According to GGA-PBE, Cd4SeS3 in P-43m has a mixing energy relative to CdS and CdSe in the F-43m structure of 4.720 meV per atom.
According to PET-OMat-S (machine-learned potential), Cd4Se3S in #215 has a mixing energy relative to CdS and CdSe in the F-43m structure of 4.038 meV per atom.